DFT results

formula & symmetry & case & theory & remark & computed band gap [eV] \\
\hline
TaNbCo6 & P4/mmm & 1 + 1 superlattice & BLYP & - & 0.00 \\
Ta6WIr5 & No. 65 & - & PBEsol+SOC & - & 0.00 \\
HfZrB4 & No. 191 & superlattice, 1/1 stacking & LDA & - & 0.00 \\
MgYAu2Zn2 & P-3m1 & - & PBEsol & - & 0.00 \\
Nd2CdHg & No. 123 & superlattice, 1/1 stacking & HISS & - & 0.00 \\
AuIn4Sb & No. 166 & - & PBEsol & - & 0.00 \\
AgCu3Au3In & No. 187 & superlattice, 3/3 stacking & TM & - & 0.00 \\
Sr2Fe2As2N & No. 12 & - & MGGAC & - & 0.00 \\
Mn2Ir5Rh5 & No. 51 & superlattice, 2/2 stacking & PBEsol & - & 0.00 \\
Cs2PdBi2 & No. 63 & - & MS2 & - & 0.65 \\
CoNiAu2Cu2In2 & No. 115 & superlattice, 1/1 stacking & mBEEF & not the ground state & 0.00 \\
BaCaO4 & Cmme & 2 + 2 superlattice & LDA & - & 2.17 \\
Hf2IrPdSi2 & Pmc21 & 1 + 1 superlattice & HISS & - & 0.00 \\
Cu2GeSSe2 & No. 36 & - & HSEsol & - & 0.93 \\
diindium monoxide (In2O) & - & two-dimensional structure, bilayer, one layer rotated by 180°, In directly above In & LDA (VWN) & - & 0.00 \\
LaZrCo2Ge2 & No. 164 & - & HSE06 & - & 0.00 \\
LaNi2In & Pmma & - & r2SCAN & - & 0.00 \\
TiSnO4 & Pca21 & 2 + 2 superlattice & HSE06 & - & 4.39 \\
ZrSnO4 & P-421m & 2 + 2 superlattice & r2SCAN & - & 3.38 \\
SrPtSnSiGe & No. 99 & superlattice, 2/2 stacking & HSE06 & - & 0.00 \\
PdCuTe2Se2 & No. 10 & superlattice, 1/1 stacking & HSEsol & - & 0.00 \\
chromium thiochloride (CrSCl) & - & two-dimensional structure, bilayer, one layer rotated by 180°, Cl directly above Cl & TM & - & 1.11 \\
Hf3Nb3Si2 & No. 148 & superlattice, 2/2 stacking & PBEsol+DMFT & - & 0.00 \\
SrMg2As2 & I4/mmm & - & B1WC & - & 1.17 \\
BaSrAu2As2 & No. 187 & superlattice, 2/2 stacking & M06-SX & - & 0.16 \\
MoNi3Cu2Pd2 & Pm & 2 + 2 superlattice & HSE06 & - & 0.00 \\
MoPt2 & No. 139 & - & WC & - & 0.00 \\
ZrTaV4 & No. 216 & superlattice, 1/1 stacking & PBEsol+DMFT & - & 0.00 \\
Ca2CdZnSe4 & No. 25 & - & GLLB-SC & - & 3.06 \\
Pd2NiPtSi2 & No. 11 & superlattice, 2/2 stacking & N12 & - & 0.00 \\
Ge2AsP & Aem2 & 4 + 4 superlattice & HSE06 & - & 0.00 \\
IrRhGe2 & No. 26 & superlattice, 1/1 stacking & HISS & - & 0.00 \\